Calculated properties

HISS predicts that the (010) surface of GaInPAs (Pmm2, no. 25) (thickness t = 18.3 Å) has an E_vac − E_CBM of 4.0 eV.
PBEsol gives the (110) surface of dicobalt carbide (Pnnm, no. 58) (thickness t = 9.1 Å) an avg. NN distance r_NN of 1.858 Å, a film thickness t from the outermost nuclear positions of 8.257 Å and a min. internuclear distance of 1.821 Å.
PBEsol gives the Ca_K defect in AuK2Br4 (P4/mmm, no. 123) (1 of 8 replaced) a ΔE_sub of -1.5 eV.
r²SCAN predicts that the (101) surface of YGeS (P4/nmm, no. 129) (thickness t = 17.2 Å) has a calculated E_g of 0.0 eV.
r²SCAN+D3(BJ)-ATM+SOC predicts that the (100) surface of Bi4Y5Se (I4/m, no. 87) (thickness t = 19.4 Å) has an E_vac − E_F of 3.5 eV.
LDA predicts that Re substituting for Co in delafossite PdCoO2 (R-3m) (1 in 7) (remark: doubtful: it includes the strain energy of another functional's geometry) has a ΔE_sub of 1.6 eV.
PBEsol predicts that a neutral Sn vacancy (site 1 of 2) in Pd12AuSn3 (P4/mmm) (32-atom cell, from the pure elements) has a defect formation enthalpy ΔH_f of 3.7 eV.
HISS gives Bi2SmLi3 (P-3m1, no. 164) a DOS near E_F (about ±0.2 eV) of 0.629 states/eV per atom, a degree of spin polarisation around E_F of 97.87 % and a max. atomic spin moment m_s of 5.149 μB.